Compound  Symmetry  System  Functional  Formation energy with Fermi level at valence band top (charge +2) [eV]  Formation energy with Fermi level at valence band top (charge 0) [eV]  Formation energy with Fermi level at valence band top (charge -1) [eV]
Mg3Cs4H10  Cmce  K_Cs, site 8f at 0 0.05 0.36, in equilibrium with the phases into which the crystal would decompose  r²SCAN with HSE06 band edges  -2.33  0.17  4.71